Calculated properties

[DD-PBE0 on HSE06 geometries] alpha-gallium nitride, W_Ga defect, charge +2, spin 1/2, about Cs symmetry, nucleus: W with 4 N at 1.91 to 1.94 Å, part of the defect and with the most spin: spin-up minus spin-down electron count in the atom's Voronoi cell = 0.686 electrons
[HSE06 on r2SCAN geometries] In-Ga-O in the amorphous phase (In:Ga at. ratio 1:1), Ga atom (bonded to 4 O at 1.79 to 1.89 Å) (the higher in coupling of 2 such), quenched structure 5, no defects (remark: such values missed their lab check; a learned potential made the glass): NQCC C_Q for Ga-71 = -16.0 MHz
[HSE06 ΔSCF on r2SCAN geometries] carbon in Fd-3m, No. 227, Sn_C-Mg_C pair, charge 0, atom: C with 3 C at 1.49 to 1.61 Å, 1 Mg at 1.85 Å and 1 Sn at 2.32 Å, 1.8 Å from the defect (remark: such values missed their lab check; one k-point can split like atoms by about 0.3 eV): C 1s core-level binding energy shift from the defect-free crystal = -1.80 eV
[r²SCAN] Ga-Zn-O in the amorphous phase (Ga:Zn at. ratio 1:2), O atom (bonded to 4 Zn at 1.96 to 2.06 Å), quenched structure 3, no defects (remark: such values missed their lab check; a learned potential made the glass): ¹⁷O NMR quadrupolar coupling parameter C_Q = 2.91 MHz, quadrupolar asymmetry parameter ηQ = 0.76